Computed values

At the DFT (r2SCAN) level, copper iodide (CuI) [F-43m] (under (111)[-1-12] shear, all other stress components relaxed) shows a shortest Cu-I distance (among the unstrained crystal's neighbours, at the highest stress) of 2.58 Å and a longest Cu-I distance (among the unstrained crystal's neighbours, at the highest stress) of 2.79 Å.